Calculated properties

We ran PBEsol on a Gd<sub>Ca</sub> center in orthorhombic CaZrO<sub>3</sub> in Pnma (1 out of 8) and found that its unit-cell parameter a is 5.753 Å, its b is 7.984 Å, its c lattice constant is 5.558 Å, its mean dopant-site bond length (CN = 8) is 2.504 Å and its change in cell volume per atom is 0.400 %. We ran PBEsol on Au substituting for Ag in AgTaCl6 in R-3 (1 in 4) and found that its substitution energy is 1.25 eV. We ran r²SCAN on a K<sub>Ba</sub> center (site 1 of 3) in Ba<sub>5</sub>Sb<sub>4</sub> in P2<sub>1</sub>/c (1 out of 20) (remark: doubtful: it includes the strain energy of another functional's geometry) and found that its substitution energy is 1.41 eV. When Sc3P in Pnma is calculated with r²SCAN, the near-Fermi-level density of states (DOS, window half-width ≈ 0.4 eV) is 0.900 states/eV per atom. We ran r²SCAN on a (11-20) slab of wurtzite CdO (t<sub>film</sub> = 14.5 Å) and found that its valence band maximum below the vacuum level is 5.95 eV. When Te<sub>2</sub>Se in R3m is calculated with rVV10, the V/N is 32.1 A^3/atom. When pyrite-type PdSe<sub>2</sub> is calculated with rMS-RPBEl, the E<sub>f</sub> is -0.15 eV per atom. When a (110) film of AuAg6Zn2 (about 11 Å thick (on the ordered crystal's own axes), with In for the outermost Ag) is calculated with HSE06, the near-Fermi-level density of states (DOS, window half-width ≈ 0.2 eV) is 0.274 states/eV per atom.